(0001)-oriented wurtzite Al0.67Sc0.33N between shorted (110)-oriented molybdenum electrodes, 8 cation planes thick, ordered alloy with zigzag chains of the rarer cation, bcc Mo strained to fit the film, abrupt single-domain model, with Hf in place of all the outermost cations at its top interface, polarized toward the top interface
functional: HSE06 band edges on the r²SCAN+rVV10 line-up
remark: this method missed its lab check
electron barrier (interface that the polarization points away from): 1.22 eV
electron barrier (interface that the polarization points toward): 1.37 eV
hole barrier (interface that the polarization points away from): 2.92 eV
hole barrier (interface that the polarization points toward): 2.77 eV

wurtzite-type Ga0.67Sc0.33N(0001) layer contacted on both sides by grounded CoAl(110) electrodes, 8 cation layers, cation-ordered alloy with the minority species in zigzag chains, CsCl-structured CoAl strained into lattice match with the film, sharp-interface monodomain model
functional: spin-polarized r²SCAN+rVV10 on geometries relaxed without spin
remark: the same calculation in HSE06 missed its lab check; the electrode is strained by up to 6.6%
electron barrier (interface that the polarization points away from): 1.24 eV
electron barrier (interface that the polarization points toward): 1.98 eV
hole barrier (interface that the polarization points away from): 2.26 eV
hole barrier (interface that the polarization points toward): 1.51 eV

shorted capacitor of tetragonal (P42/nmc) ZrO2 (100) between O-ended RuO2(100) electrodes, 8 cation planes thick, clamped to the polar phase's lattice, pseudocubic indices, fourfold axis in the plane along the polar phase's long axis, rutile RuO2 strained to fit the film, single domain
functional: LDA on r²SCAN+rVV10 geometries
remark: the same calculation in HSE06 missed its lab check; an electrode reconstructed; an interface reacted; sensitive to spin
electron barrier (mean of both interfaces): 2.21 eV
hole barrier (mean of both interfaces): 1.77 eV

HfN(001)/Pca2_1-Hf0.5Zr0.5O2(001)/HfN(001) capacitor under short-circuit boundary conditions, 8-cation-layer ordered-alloy film, NaCl-type HfN coherently strained to it, single domain, atomically abrupt interfaces, cubic fluorite as the polarization reference
functional: PBEsol on r²SCAN+rVV10 geometries
remark: the same calculation in HSE06 missed its lab check; the film became distorted at an interface
electron barrier (interface that the polarization points away from): 1.79 eV
electron barrier (interface that the polarization points toward): 0.86 eV
hole barrier (interface that the polarization points away from): 2.23 eV
hole barrier (interface that the polarization points toward): 3.17 eV

Mo/o-ZrO2/Mo stack in short circuit ((001)-oriented Pca2_1 film, (110)-oriented metal), 8 cation planes thick, bcc Mo strained to fit the film, abrupt single-domain model, polarization counted from cubic fluorite, with 1/2 O removed for each outermost cation at its top interface, polarized away from the top interface
functional: PBEsol on r²SCAN+rVV10 geometries
remark: the same calculation in HSE06 missed its lab check
electron barrier (interface that the polarization points away from): 1.12 eV
electron barrier (interface that the polarization points toward): 1.18 eV
hole barrier (interface that the polarization points away from): 2.73 eV
hole barrier (interface that the polarization points toward): 2.67 eV

a shorted capacitor of tetragonal (P4mm) BaTiO3 (001) on SrO-ended SrRuO3(001) and under SrO-ended SrVO3(001), 17 cation planes thick, ending in TiO2, cubic perovskite SrRuO3 and cubic perovskite SrVO3 strained to fit the film, abrupt single-domain model, polarized away from the top interface
functional: spin-polarized r²SCAN+rVV10 on geometries relaxed without spin
remark: the same calculation in HSE06 missed its lab check; sensitive to spin; a band edge is near the Fermi level in r2SCAN+rVV10, so carriers may spill into the film
electron barrier (interface that the polarization points away from): 0.59 eV
electron barrier (interface that the polarization points toward): 0.06 eV
hole barrier (interface that the polarization points away from): 1.63 eV
hole barrier (interface that the polarization points toward): 2.16 eV

TiC/ZnO/TiC stack in short circuit ((0001)-oriented wurtzite film, C-terminated (111) electrodes), 8-cation-layer monodomain film, abrupt interfaces, NaCl-type TiC strained to match
functional: r²SCAN+rVV10
remark: the same calculation in HSE06 missed its lab check; the electrode is strained by up to 5.7%; an electrode reconstructed; sensitive to the k-mesh; a band edge is near the Fermi level in r2SCAN+rVV10, so carriers may spill into the film
electron barrier (interface that the polarization points away from): -1.20 eV
electron barrier (interface that the polarization points toward): -0.34 eV
hole barrier (interface that the polarization points away from): 2.39 eV
hole barrier (interface that the polarization points toward): 1.53 eV

short-circuited MoN/wz-Al0.86Sc0.14N/MoN heterostructure (Mo-terminated electrodes, all layers (0001)-oriented), 8 cation layers, cation-ordered alloy with the minority species in zigzag chains, NiAs-structured MoN strained into lattice match with the film, sharp-interface monodomain model
functional: PBEsol with a finer k-mesh on r²SCAN+rVV10 geometries
remark: the same calculation in HSE06 missed its lab check
electron barrier (interface that the polarization points away from): 1.22 eV
electron barrier (interface that the polarization points toward): 1.79 eV
hole barrier (interface that the polarization points away from): 2.18 eV
hole barrier (interface that the polarization points toward): 1.62 eV

W/o-HfO2/W stack in short circuit ((001)-oriented Pca2_1 film, (110)-oriented metal), 8 cation planes thick, bcc W strained to fit the film, abrupt single-domain model, polarization counted from cubic fluorite, with 1/2 O added for each outermost cation at its top interface, polarized away from the top interface
functional: r²SCAN+rVV10
remark: the same calculation in HSE06 missed its lab check
electron barrier (interface that the polarization points away from): 2.02 eV
electron barrier (interface that the polarization points toward): 2.34 eV
hole barrier (interface that the polarization points away from): 2.95 eV
hole barrier (interface that the polarization points toward): 2.64 eV

a shorted capacitor of polar (Pca21) ZrO2 (001) between W(110) electrodes, 8 cation planes thick, bcc W strained to fit the film, abrupt single-domain model, polarization counted from cubic fluorite, with 1/2 O removed and 1/2 F added for each outermost cation at its top interface, polarized toward the top interface
functional: RPBE on r²SCAN+rVV10 geometries
remark: the same calculation in HSE06 missed its lab check
electron barrier (interface that the polarization points away from): 1.37 eV
electron barrier (interface that the polarization points toward): 1.35 eV
hole barrier (interface that the polarization points away from): 2.58 eV
hole barrier (interface that the polarization points toward): 2.60 eV

a shorted capacitor of polar (Pca21) ZrO2 (111) between Ru(0001) electrodes, 10 cation planes thick, hcp Ru strained to fit the film, abrupt single-domain model, polarization counted from cubic fluorite
functional: LDA on r²SCAN+rVV10 geometries
remark: the same calculation in HSE06 missed its lab check
electron barrier (interface that the polarization points away from): 1.34 eV
electron barrier (interface that the polarization points toward): 1.56 eV
hole barrier (interface that the polarization points away from): 2.44 eV
hole barrier (interface that the polarization points toward): 2.22 eV

Mo/o-Hf0.5Zr0.5O2/Mo stack in short circuit ((001)-oriented Pca2_1 film, (110)-oriented metal), 8 cation layers, chemically ordered alloy, +2% biaxial epitaxial strain, body-centered cubic Mo strained into lattice match with the film, sharp-interface monodomain model, P relative to Fm-3m fluorite
functional: LDA on r²SCAN+rVV10 geometries
remark: the same calculation in HSE06 missed its lab check
electron barrier (interface that the polarization points toward): 1.32 eV

ferroelectric Pca2_1 Hf0.5Zr0.5O2(001) film sandwiched between Ti-terminated TiN(111) electrodes under short-circuit conditions, 8 cation planes thick, ordered alloy, rock-salt TiN strained to fit the film, abrupt single-domain model, polarization counted from cubic fluorite, with Ta in place of all the outermost cations and 1/2 O added for each outermost cation at its top interface, polarized away from the top interface
functional: r²SCAN+rVV10
remark: the same calculation in HSE06 missed its lab check; the film became distorted at an interface
electron barrier (interface that the polarization points away from): 1.31 eV
electron barrier (interface that the polarization points toward): 0.37 eV
hole barrier (interface that the polarization points away from): 3.27 eV
hole barrier (interface that the polarization points toward): 4.21 eV

a shorted capacitor of tetragonal (P42/nmc) ZrO2 (100) between RuAl(110) electrodes, 8 cation planes thick, clamped to the polar phase's lattice, pseudocubic indices, fourfold axis in the plane along the polar phase's long axis, CsCl-type RuAl strained to fit the film, abrupt single-domain model
functional: PBEsol with a finer k-mesh on r²SCAN+rVV10 geometries
remark: the same calculation in HSE06 missed its lab check
electron barrier (mean of both interfaces): 0.92 eV
hole barrier (mean of both interfaces): 3.12 eV

ferroelectric orthorhombic (Pca2_1) Hf0.5Zr0.5O2(001) sandwiched between ZrN(110) electrodes under short-circuit conditions, 8-cation-layer ordered-alloy film, NaCl-type ZrN coherently strained to it, single domain, atomically abrupt interfaces, cubic fluorite as the polarization reference
functional: RPBE on r²SCAN+rVV10 geometries
remark: the same calculation in HSE06 missed its lab check; the electrode is strained by up to 6.4%; an electrode reconstructed
electron barrier (interface that the polarization points away from): 0.96 eV
electron barrier (interface that the polarization points toward): 0.73 eV
hole barrier (interface that the polarization points away from): 3.19 eV
hole barrier (interface that the polarization points toward): 3.42 eV

ferroelectric Pca2_1 ZrO2(001) film sandwiched between Ti-terminated TiN(111) electrodes under short-circuit conditions, 8 cation planes thick, rock-salt TiN strained to fit the film, abrupt single-domain model, polarization counted from cubic fluorite, with 1 O removed for each outermost cation at its top interface, polarized toward the top interface
functional: spin-polarized r²SCAN+rVV10 on geometries relaxed without spin
remark: the same calculation in HSE06 missed its lab check; a band edge is near the Fermi level in r2SCAN+rVV10, so carriers may spill into the film; electrons in the film probably pin an interface's barrier; the film became distorted at an interface
electron barrier (interface that the polarization points away from): 0.82 eV
electron barrier (interface that the polarization points toward): 0.15 eV
hole barrier (interface that the polarization points away from): 3.61 eV
hole barrier (interface that the polarization points toward): 4.28 eV